Computed values

rev-vdW-DF2//r²SCAN+rVV10 run on amorphous HfO2 with 6.7 OH per nm², carrying the product of O-H* + MoOF4 → O-MoOF3* + HF, reaction MoOF3* + H2 → MoHOF2* + HF, 1.19 nm² cell (remark: not checked against measurements; an unconfirmed saddle; one patch of a glass that a learned potential made; the precursor's own reaction is doubtful) finished: activation barrier from the adsorbed state = 0.98 eV, apparent activation energy relative to the separated reactants = 0.91 eV
optB88-vdW//r²SCAN+rVV10 run on bare tetragonal W2N(001), of the β-Mo2N type, reaction Ru(tmm)(CO)3 → C7H5O3Ru* + H* (by C-H scission, on the surface's metal atoms; Ru(tmm)(CO)3 = tricarbonyl(trimethylenemethane)ruthenium), 1.46 nm² cell (remark: r2SCAN+rVV10 missed its lab check on barriers; its electronic state is in doubt; the adsorbed molecule has a nearly broken bond; the slab has a lower form) finished: activation barrier from the adsorbed state = 0.61 eV
RPBE//r²SCAN+rVV10 run on clean (100) surface of TiN, reaction 4 PC8H18O3* → P2C16H34O5* + PC8H19O3* + PC8H17O3* + H2O* at a full inhibitor layer of octylphosphonic acid (bound by OctPO3H2 → PC8H18O3* + ½ H2; 5.0 per nm²), 1.78 nm² supercell (remark: r2SCAN+rVV10 missed its lab check on layers' densities and losses; a higher saddle may lie on the way; other bonds change too; the saddle may be that of another motion) finished: activation energy = 1.61 eV
rev-vdW-DF2//r²SCAN+rVV10 run on β-Si3N4(0001) with 6.0 OH and 6.0 NH per nm², carrying the product of O-H* + Mo(NtBu)2(NMe2)2 → O-Mo(NtBu)2(NMe2)* + HNMe2, reaction Mo(NtBu)2(NMe2)* + H2 → MoH(NtBu)2* + HNMe2, 1.50 nm² cell (remark: not checked against measurements; the adsorbed and transition states count from slightly different forms of the surface; the precursor's own reaction is doubtful; the reference surface relaxed to a lower form; the slab has a lower form) finished: activation barrier from the adsorbed state = 1.51 eV
r²SCAN+rVV10 run on native-oxide model for ruthenium consisting of a disordered RuO₂ layer on Ru(0001) with 3.8 OH per square nanometre, reaction O-H* + hexyne → O-(hexyne·H)* (hexyne = 3-hexyne), 1.57 nm² supercell (remark: this method missed its lab check on barriers; a structure isn't fully relaxed; one patch of a glass that a learned potential made; other bonds change too; the path was followed in a higher electronic state) finished: activation barrier from the adsorbed state = 1.55 eV, apparent activation energy relative to the separated reactants = 0.16 eV
RPBE//r²SCAN+rVV10 run on Pt(111) (clean surface), reaction C5H7O2* + H2 → Hacac + H* at a full inhibitor layer of acetylacetone (enol) (bound by Hacac → C5H7O2* + ½ H2; 2.4 per nm²), 1.67 nm² supercell (remark: r2SCAN+rVV10 missed its lab check on layers' densities and losses; the saddle may be that of another motion) finished: activation barrier from the adsorbed state = 0.57 eV, apparent activation energy relative to the separated reactants = 0.58 eV, largest Ea from a path minimum = 0.88 eV
optB88-vdW//r²SCAN+rVV10 run on amorphous MoO3 with 4.1 OH per nm² (a model of molybdenum's native oxide), reaction Hf(MeCp)2Me2 → Hf(MeCp)2Me* + Me* (Hf(MeCp)2Me2 = dimethylbis(methylcyclopentadienyl)hafnium), 1.46 nm² cell (remark: r2SCAN+rVV10 missed its lab check on barriers; from a constrained structure, not a true saddle; one patch of a glass that a learned potential made) finished: activation barrier from the adsorbed state = 0.85 eV, apparent activation energy relative to the separated reactants = -0.30 eV
rev-vdW-DF2//r²SCAN+rVV10 run on bare TaN(100) (cubic, distorted), reaction Hf(OiPr)4 → C12H27HfO4* + H* (by C-H scission, with the H going to the surface's N; Hf(OiPr)4 = tetraisopropoxohafnium), 1.54 nm² supercell (remark: r2SCAN+rVV10 missed its lab check on barriers; a structure isn't fully relaxed; its electronic state is in doubt; the ideal slab's distortion is peculiar to this cell) finished: activation barrier from the adsorbed state = 1.34 eV, apparent activation energy relative to the separated reactants = -2.74 eV
optB88-vdW//r²SCAN+rVV10 run on Si(100)-(2×1), with one H on each dimer atom, carrying the product of Ru(dmbd)(CO)3 → Ru(dmbd)(CO)2* + CO, reaction Ru(dmbd)(CO)2* + H2 → Ru(dmbd)(CO)(H2)* + CO, 1.18 nm² supercell (remark: not checked against measurements; other bonds change too) finished: activation barrier from the adsorbed state = 1.80 eV, apparent activation energy relative to the separated reactants = 1.70 eV, energy of the adsorbed products relative to the separated reactants = 1.62 eV, reaction energy to the fully separated products, referenced to the separated reactants = 1.92 eV, reaction energy for desorption of the gaseous product = 0.30 eV
r²SCAN+rVV10 run on amorphous Ta₂O₅ with 4.7×10¹⁴ OH/cm², reaction O-H* + Ru(cymene)(chd) → O-Ru(cymene)(chd·H)* (Ru(cymene)(chd) = (1,3-cyclohexadiene)(p-cymene)ruthenium), 1.27 nm² supercell (remark: this method missed its lab check on barriers; a lower path may exist; one patch of a glass that a learned potential made; the slab has a lower form) finished: activation barrier from the adsorbed state = 0.97 eV, apparent activation energy relative to the separated reactants = -0.53 eV
rev-vdW-DF2//r²SCAN+rVV10 run on amorphous SiO₂ with 4.1×10¹⁴ OH/cm², reaction O-H* + AlH3(NMe3) → O-AlH2(NMe3)* + H2 (AlH3(NMe3) = trihydrido(trimethylamine)aluminium), 1.45 nm² supercell (remark: r2SCAN+rVV10 missed its lab check on barriers; one patch of a glass that a learned potential made; the slab has a lower form) finished: activation barrier from the adsorbed state = 0.45 eV, apparent activation energy relative to the separated reactants = -0.70 eV
rev-vdW-DF2//r²SCAN+rVV10 run on AlN(0001), with NH2 on three in four of the top Al atoms and NH3 on the rest, carrying the product of Mo(C6H6)2 → Mo(C6H6)* + C6H6, reaction Mo(C6H6)* + H2 → Mo(H2)* + C6H6 (with the co-reactant's H-H bond parted), 1.00 nm² supercell (remark: not checked against measurements; a lower path may exist; from a constrained structure, not a true saddle; its electronic state is in doubt; the polar slab has an unscreened field; the precursor's own reaction is doubtful) finished: activation barrier from the adsorbed state = 1.71 eV, apparent activation energy relative to the separated reactants = 1.66 eV